Computed values

crystal, space group, theory, remark, volume [Å^3/atom]
AuMg4, I4/mmm, HSE06, doubtful: it relaxed to a cell whose proportions differ from the given one's by over 8%, 20.5